Calculated properties

Crystal  Functional  Work per unit area to separate the interface into two free surfaces [J/m^2]  Shortest interfacial contact distance [Å]  Φ(YGe3) − Φ(Fe3Al2Si4) [eV]
orthorhombic YGe3 (001)/orthorhombic Fe3Al2Si4 (001) interface  r2SCAN+rVV10  2.93  2.31  0.12